monoclinic AgSbAsO6 (C2/c) was studied in r²SCAN, where its maximum sphere-projected spin moment equals 0.47 μ_B, its avg. spin splitting (VBM − 1 eV to VBM) equals 0.045 eV, its splitting between spin-up and spin-down bands averaged over the bottom 1 eV of empty states equals 0.077 eV and its E(best non-AM order) − E(best AM order) equals -5.2 meV per magnetic atom.
tetragonal La-Ni-Au-Ga compound La2NiAu3Ga4 (P-4m2) was studied in r²SCAN, where its per-atom electron population of the occupied La(5d) states equals 2.1, its barycentre of the filled part of the La 5d band referenced to the Fermi energy equals -2.53 eV, its per-atom electron population of the occupied La(4f) states equals 0.2, its barycentre of the filled part of the La 4f band referenced to the Fermi energy equals -1.89 eV, its per-atom electron population of the occupied Ni(3d) states equals 8.9 and its barycentre of the filled part of the Ni 3d band referenced to the Fermi energy equals -1.54 eV.